Simulation summary

Crystal	Space group	System	Method	Cleaving energy [J/m2]
Al2SeS	R3m, No. 160	free-standing 2D crystal, 3-layer slab	SevenNet-0+D3(BJ) (machine-learned potential)	0.29
orthorhombic GeS	Pnma	sheet, 2 layers	rev-vdW-DF2	0.54
MnReS4	P-1, No. 2	free-standing 2D crystal, thickness 1 layer	MACE-MPA-0+D3(BJ) (machine-learned potential)	0.59
CuSnO2	P4mm	sheet, 1 layer	PBE+D3(BJ)	0.36
AgCuF4	P21/c	sheet, 1 layer	PET-MAD-S 1.6+D3(BJ) (machine-learned potential)	0.67
Hf2ZrSe6	C2/m	sheet, 1 layer	PBE+D3(BJ)	0.44
Al2TeSe	R3m	sheet, 1 layer	PBE+D3(BJ)	0.29
nickel metavanadate	C2/m, No. 12	free-standing 2D crystal, 2-layer slab	rev-vdW-DF2	0.28